Within PBEsol, BaHf2O6Sr (Fm-3m, #225) is found to have a V/N of 14.1 Å³ per atom.
Y$_3$CF$_5$ (P-62m, hexagonal) was studied in GW (G0W0@PBE), where its theoretical direct gap E$_g$,dir equals 2.373 eV.
SbAgF$_4$ (R-3m, rhombohedral) was studied in SevenNet-0 (machine-learned potential), where its bulk modulus K equals 64 GPa.
Within PBE+U, TlVOF$_4$ (P2$_1$/c, monoclinic) is found to have a theoretical gap between occupied and unoccupied bands at the sampled k-points (may overestimate the band gap, reported as 0 below 0.1 eV) of 2.96 eV.